First-principles data

formula, symmetry, case, functional, remark, result
Ti3Mo2Al, P4/mmm, -, r2SCAN meta-GGA, -, ρλ along the c-axis 31.22 10⁻¹⁶ Ω m²
CaIrAl3, I4mm, -, r2SCAN meta-GGA, -, ρλ along the c-axis 11.71 10⁻¹⁶ Ω m²
Ir2PdAl3, "P4/mmm, no. 123", cell parameters taken from Ir2PdGa3, r2SCAN meta-GGA, -, ρλ along the c-axis 12.80 10⁻¹⁶ Ω m²
Y3Ru2In, "P4/mmm, no. 123", -, DFT (PBEsol), -, ρλ along the c-axis 13.18 10⁻¹⁶ Ω m²
CaTiGa, "P4/nmm, no. 129", cell parameters taken from CaScGa, r2SCAN meta-GGA, -, ρλ along the c-axis 55.82 10⁻¹⁶ Ω m²
Pd2Ge, P4/nmm, -, DFT (PBEsol), -, ρλ along the c-axis 51.55 10⁻¹⁶ Ω m²; relative energy vs. the P-62m polymorph 57.72 meV atom⁻¹
HfGaAl2, "P4/mmm, no. 123", -, DFT-LDA, -, ρλ along the c-axis 8.619 10⁻¹⁶ Ω m²
ZrIr2Zn, "P4/mmm, no. 123", -, r2SCAN meta-GGA, -, ρλ along the c-axis 17.23 10⁻¹⁶ Ω m²
BaAg3Ga, "I4mm, no. 107", -, r2SCAN meta-GGA, -, ρλ along the c-axis 29.48 10⁻¹⁶ Ω m²
TaCuGe, "P63/mmc, no. 194", cell parameters taken from ZrCuGe, DFT (PBEsol), -, ρλ along the c-axis 12.93 10⁻¹⁶ Ω m²
Mo2SnN, "R3m, no. 160", -, r2SCAN meta-GGA, doubtful, ρλ along the c-axis 12.43 10⁻¹⁶ Ω m²
MgAu3In2, P-3m1, on the lattice of MgRh3In2, r2SCAN meta-GGA, -, ρλ along the c-axis 9.674 10⁻¹⁶ Ω m²